{"formula": "a-Zn0.6In0.3W0.1O1.35", "xc": "DFT-r2SCAN", "remark": "a learned potential made the glass", "DC dielectric constant": 16.1}
{"formula": "amorphous Si49B37Al14 oxynitride with 48% N", "xc": "r2SCAN+rVV10", "remark": "a learned potential made the glass", "dens. [g/cm3]": 2.529, "Young's modulus [GPa]": 124, "mean coordination of the cations": 3.61, "bond length averaged over all bonds [Å]": 1.629, "formation energy E_f [eV atom⁻¹]": -1.87}